At the PBE0-D3(BJ) level, the gas-phase reaction Rh(MeCp)(cod) → Rh(cod) + MeCp (cod: 1,5-cyclooctadiene) shows a shortest Rh–C bond distance to the departing ligand in the reactant of 2.196 Å, a largest Rh-C separation between the centre and the leaving ligand in the reactant of 2.271 Å, a total bond order to the leaving ligand (Wiberg-Mayer analysis) of 1.06, a Bader charge of the leaving ligand in the reactant of -0.25 e and a vertical electronic dissociation energy (unrelaxed fragments) of 417 kJ/mol. At the PBE0-D3(BJ) level, the gas-phase reaction Rh(C5Me5)(chd) → Rh(chd) + C5Me5 (chd: 1,3-cyclohexadiene) shows a shortest Rh–C bond distance to the departing ligand in the reactant of 2.191 Å, a largest Rh-C separation between the centre and the leaving ligand in the reactant of 2.258 Å, a total bond order to the leaving ligand (Wiberg-Mayer analysis) of 1.14, a Bader charge of the leaving ligand in the reactant of -0.19 e and a vertical electronic dissociation energy (unrelaxed fragments) of 481 kJ/mol. According to PBE0-D3(BJ), the gas-phase reaction Rh(acac)(cod) → Rh(acac) + cod (acac: acetylacetonato, cod: 1,5-cyclooctadiene) has a shortest Rh–C bond distance to the departing ligand in the reactant of 2.087 Å, a largest Rh-C separation between the centre and the leaving ligand in the reactant of 2.103 Å, a total bond order to the leaving ligand (Wiberg-Mayer analysis) of 2.07, a Bader charge of the leaving ligand in the reactant of -0.06 e and a vertical electronic dissociation energy (unrelaxed fragments) of 483 kJ/mol. At the PBE0-D3(BJ) level, the gas-phase reaction Rh(MeCp)(chd) → Rh(MeCp) + chd (chd: 1,3-cyclohexadiene) shows a shortest Rh–C bond distance to the departing ligand in the reactant of 2.088 Å, a largest Rh-C separation between the centre and the leaving ligand in the reactant of 2.123 Å, a total bond order to the leaving ligand (Wiberg-Mayer analysis) of 1.84, a Bader charge of the leaving ligand in the reactant of -0.22 e and a vertical electronic dissociation energy (unrelaxed fragments) of 522 kJ/mol.